formula; symmetry; system; theory; isotropic surface stress f (tensile positive) [N/m]
Mo2RuTi2(101) surface; I4/mmm, no. 139; top layer a half layer of Ru, then Mo; r2SCAN; 1.6
CaPtSi; P213; (100) surface, ending in Pt over Ca; r2SCAN; -0.3